Simulation summary

α-cristobalite SiO2(101) with 4.9 single silanols per nm², band of the skeletal bend at N bonded to two C and Mo (mixed with the Mo-N stretch of N bonded to two C and Mo; one mode per cell) at the reacting site after the step O-H* + Mo(NtBu)2(NMe2)2 → O-Mo(NtBu)2(NMe2)* + HNMe2, 1.6 nm² cell
functional: r²SCAN+rVV10
remark: not checked against measurements; the product may have lower forms
infrared intensity (per cell, field normal to the surface): 0.1 km/mol

x = 1.5 composition of a-SiOₓ modeled by Si44O66, reaction Si-Si + HCl → Si-Cl + H-Si of one molecule with one Si-Si bond, at one 2.38 Å bond picked for a low transition state, with the attacked Si bonded to 3 O and 1 Si, and the leaving Si to 2 O and 2 Si at angles of 108°, 108° and 115° to the bond
functional: PBE0-D3(BJ) on r²SCAN+rVV10 geometries
remark: the glass is a bond-switching model; the highest of 2 saddles
calculated gap of the cell at Γ (at the transition state): 4.60 eV

alpha-Ga2O3 [R-3c], Re on Ga's site
functional: DD-RSH-CAM
emission width at 300 K (electron capture at charge +2): 0.76 eV

hydroxylated (-111) surface of monoclinic HfO2 with 2.3 terminal and 2.3 bridging OH groups per nm², surface O atom (bonded to 3 Hf, and to Hf of the adsorbate; 1.2 Å below the adsorbate-free surface's top heavy atom) beside intact adsorbed Hf(OiPr)4, coverage 0.57 per nm²
functional: r²SCAN on r²SCAN+rVV10 geometries
Bader charge of O (ground state): -1.35 e
Bader charge of O (with the core hole, counting its charge): -0.82 e

restructured variant of non-crystalline Si3N4 carrying both NH and F, one impact of a neutral 25 eV Ne atom, incident along the normal, on a line that passes 1.77 Å from H 0.7 Å above the top and 1.30 Å from N at the top, slab at 0 K, at the moment of the greatest force on the projectile
functional: PBEsol on r²SCAN geometries
remark: not checked against measurements; one trajectory, not a mean; a learned potential made the glass
potential energy (relative to the slab at rest and the projectile far away): 12.54 eV

amorphous GeO2, one HF molecule, at one cell's lowest site, centred 2.43 Å from the nearest atom of the undisturbed glass, closest contact H to O 1.50 Å
functional: rev-vdW-DF2 on r²SCAN+rVV10 geometries
remark: not checked against measurements; a learned potential made the glass
solution energy (from the free gas, negative if bound): -0.50 eV

HCl adsorbed on Ru/Si-terminated CsCl-type RuSi(110) precovered with 8.2 Cl per nm², 0.97 nm² cell
functional: optB88-vdW//rev-vdW-DF2
remark: the same calculation in rev-vdW-DF2 missed its lab check on clean surfaces; the surface itself rearranges; the layer has a lower arrangement that the search missed; the search may have missed a lower arrangement of the layer
adsorption energy (negative if bound): -0.31 eV

wurtzite GaN, nearest-neighbor F_N–Mn_Ga pair, charge +2, spin 2, about Cs symmetry, nucleus: Ga with 4 N at 1.93 to 1.98 Å, 3.13 Å from the atom with the most spin, mean of 2 alike
functional: DD-PBE0 on HSE06 geometries
remark: the isotropic part lacks core polarization
isotropic ⁶⁹Ga hyperfine coupling a: 9.28 MHz
axial ⁶⁹Ga hyperfine coupling b (A∥ = a + 2b): 0.67 MHz

the aqueous oxidation of the Ge-Si bond of GeH(SiH3)2-SiH3 (a cluster model of SiGe) by H2O2 with NH3, 3 further explicit waters, etchant at 1 mol/L, its parts already together, an alternative to the lowest path found, multistep oxidation
functional: ωB97M-V/C-PCM//B3LYP-D4
remark: this method missed its lab check; ωB97M-V's barriers for Ge and SiGe are far above those from measured etch rates
Gibbs energy barrier at 25 °C (largest rise from the reactants or any minimum reached first): 84.2 kJ/mol

orthorhombic Si2CN4 [Aea2], Bi_C, with chemical potentials relative to the elements of 0 eV for Bi and 0 eV for C
functional: r²SCAN with HSE06 band edges
remark: the host itself is unstable; the chemical potentials are unsure; not converged with the cell's size; an unsure finite-size correction; not checked against measurements
formation energy with Fermi level at valence band top (charge -3): 16.49 eV

clean α-Al2O3(0001) surface, P atom (bonded to 3 Cl, and to Al of the surface) of intact adsorbed PCl3, coverage 0.73 per nm²
functional: PBEsol ΔSCF on r²SCAN+rVV10 geometries
remark: its lab check passed, but had no case like this; at best metastable, as a reacted form is lower; less sure, as electrons probably drifted into a level that the hole pulls down
core-level P 2p3/2 binding energy (from the vacuum level of the adsorbate-free surface, calibrated to one measured line): 139.24 eV

gaseous Si(CH2SiMe3)F3, name: trifluoro(trimethylsilylmethyl)silane
functional: G0W0@ωB97X-D3(BJ)//ωB97X-D3(BJ)
binding energy of occupied level 13 (counted from the highest, with levels of like energy grouped): 16.5 eV
binding energy of occupied level 14 (counted from the highest, with levels of like energy grouped): 17.1 eV
binding energy of occupied level 15 (counted from the highest, with levels of like energy grouped): 18.0 eV
binding energy of occupied level 16 (counted from the highest, with levels of like energy grouped): 19.8 eV

SiO2/GaN stack with interfaces on the polar GaN faces, N atom (bonded to 3 Ga at 1.93 to 1.98 Å and 1 Ge at 1.99 Å; bonded to the added Ge; 1.4 Å into the GaN from the interface at the Ga face (0001) of GaN) at a Ga dangling bond (backed by three N) with Ge in place of the Ga (charge 0; 0.4 Å into the GaN from the interface at the Ga face (0001) of GaN) in a stack
functional: HSE06 ΔSCF
remark: atoms' shifts narrowly missed their lab check; one small model of the interface
core-level N 1s binding-energy shift (relative to the mean line inside the GaN without the defect): -0.45 eV

perovskite-phase SrZrO3 with 1 aluminum and 1 tantalum co-substituted for zirconium in every 8 formula units, lowest arrangement found, stress-free, space group P-1
functional: GGA-PBEsol
remark: not checked against measurements
lowest zone-center optical phonon (40-atom cell, no LO-TO splitting): 31 cm-1
highest zone-center optical phonon (40-atom cell, no LO-TO splitting): 820 cm-1

ZB GaAs, Pd_Ga, net spin 3 μB at charge 0 and 2 μB at charge -1
functional: DD-r²SCAN
remark: the spin is unsure
transition level above valence band (0/-1): 0.58 eV
transition level below conduction band (0/-1): 0.76 eV

Cl-covered Pd(100) at a coverage of 9.9 Cl atoms/nm², starting from the clean surface, reaction Cl(g) → Cl(surface), 1.21 nm² cell
functional: RPBE//r²SCAN+rVV10
remark: r2SCAN+rVV10 missed its lab check; its electronic state is in doubt; r2SCAN+rVV10's magnetism here may be an artefact
mean reaction energy (from zero up to this coverage): -2.08 eV